Calculated properties

crystal; system; functional; remark; initial-state O 1s core-level shift (CLS) from the mean O binding energy in the defect-free film [eV]; initial-state O 1s core-level binding energy shift relative to the same atom in the defect-free structure [eV]
amorphous InGaZnO4 (cooled at 3 K/ps); "O atom (bonded to 2 In, 1 Ga and 1 Zn; to 1 In, 1 Ga and 1 Zn without the defect; 3.27 Å from the defect) at interstitial H (charge +1; as a hydroxyl; nearest metals Zn at 2.4 Å, In at 2.7 Å, Zn at 2.9 Å, Ga at 3.0 Å and Zn at 3.0 Å)"; r²SCAN; "not checked against measurements; a learned potential made the glass; includes a lasting rearrangement of the glass; without the cell's charged background, about 0.2 eV higher per unit of positive charge; with the core hole its sign may differ"; 0.43; 0.28